{"formula": "Cu2 Pt1", "case": "(001) slab, about 11 Å thick, with silver in place of the outermost copper", "xc": "MS1", "remark": "doubtful", "electronic density of states near the Fermi level (within about 0.2 eV) [states/eV per atom]": 0.474}
{"formula": "tetragonal Rh4 Sc5 Zr1", "sg": "P4/mmm, No. 123", "case": "(110)-oriented surface, film 4.5 angstroms in thickness", "xc": "LDA", "electronic density of states near the Fermi level (within about 0.2 eV) [states/eV per atom]": 0.585}
{"formula": "Mn3Ga4", "sg": "R-3m", "xc": "HSE06", "electronic density of states near the Fermi level (within about 0.2 eV) [states/eV per atom]": 0.251, "degree of spin polarisation around EF [%]": -1.19, "maximum site-projected spin moment [μB]": 3.819}
{"formula": "trigonal Ag1 Au2 In1 Sb1", "sg": "P3m1, No. 156", "case": "(11-20)-oriented surface, film 8.6 angstroms in thickness", "xc": "PBEsol", "electronic density of states near the Fermi level (within about 0.2 eV) [states/eV per atom]": 0.316}
{"formula": "NbRhAu", "sg": "I4mm", "case": "(110) surface, 11.9 Å film", "xc": "r2SCAN+D3(BJ)", "electronic density of states near the Fermi level (within about 0.2 eV) [states/eV per atom]": 0.589}
{"formula": "monoclinic Au4 Cu5 Zn1", "sg": "C2/m, No. 12", "case": "(110)-oriented surface, film 11.2 angstroms in thickness", "xc": "BEEF-vdW", "electronic density of states near the Fermi level (within about 0.2 eV) [states/eV per atom]": 0.319}
{"formula": "Ag1 Ba1 Si1", "case": "(11-20) slab, about 11 Å thick, orientation given in the ordered crystal's axes, with zinc in place of the outermost silver", "xc": "HSE06", "electronic density of states near the Fermi level (within about 0.2 eV) [states/eV per atom]": 0.333}
{"formula": "monoclinic Ca2 N5 W2", "sg": "C2/m, No. 12", "case": "(001)-oriented surface, film 11.4 angstroms in thickness", "xc": "HSE06", "electronic density of states near the Fermi level (within about 0.2 eV) [states/eV per atom]": 0.172}
{"formula": "NbCo3", "case": "(0001) film, about 14 Å thick, with Ir for the outermost Co", "xc": "HSE06", "electronic density of states near the Fermi level (within about 0.2 eV) [states/eV per atom]": 0.499}
{"formula": "orthorhombic Au4 Pd3 Y1", "sg": "Immm, No. 71", "case": "(100)-oriented surface, film 9.9 angstroms in thickness", "xc": "TM", "electronic density of states near the Fermi level (within about 0.2 eV) [states/eV per atom]": 0.384}
{"formula": "hexagonal C1 Mg1 Ti2", "sg": "P6_3/mmc, No. 194", "case": "(11-20)-oriented surface, film 7.7 angstroms in thickness", "xc": "HSE06", "electronic density of states near the Fermi level (within about 0.2 eV) [states/eV per atom]": 0.525}
{"formula": "tetragonal Ge2 Mn1 V1 Zr2", "sg": "P-4m2, No. 115", "case": "(001)-oriented surface, film 21.2 angstroms in thickness", "xc": "PBEsol", "remark": "doubtful", "electronic density of states near the Fermi level (within about 0.2 eV) [states/eV per atom]": 0.810, "degree of spin polarisation around EF [%]": 4.28, "maximum site-projected spin moment [μB]": 2.011}